DFT results

| Crystal | Space group | System | Method | Remark | Result |
|---|---|---|---|---|---|
| Sr4Bi2O | I4mm | lead on the bismuth site | the study of a defect (r2SCAN+rVV10, against HSE06's band edges, with one trapped carrier's self-interaction removed) | - | energy of formation of the defect with the Fermi energy at the gap centre, in the growth limit that favours it 0.33 eV |
| monoclinic HfO2 | P21/c | Lu on Hf's site | r2SCAN, against HSE06's band edges | - | energy of the defect's acceptor level (E_VBM = 0) 0.79 eV; depth of the deepest CTL from the closest band edge 0.79 eV |
| CsNdW2O8 | C2/c | - | HSE06 hybrid DFT | 4f levels left out | calculated minimum direct band gap 5.18 eV; calculated E_g (with SOC) 5.09 eV |
| Ba3Nb4O13 | C2/c | - | r2SCAN meta-GGA | - | magnetization M 0.00 μB/atom |
| Hf4C3As | P6_3/mmc | (0001) face | BEEF-vdW, on RPBE's structures | - | H adsorption energy (BEEF-vdW) -1.06 eV |
| GdPaAs2 | P4/mmm | - | r2SCAN meta-GGA | - | bulk modulus K 94 GPa |
| Mg2NiNb2O8 | C2/c | (201) face | r2SCAN meta-GGA | - | surface energy per unit area 1.22 J m-2 |
| Sc5TaC4 | C2/m | - | r2SCAN meta-GGA | - | bulk modulus K 132 GPa |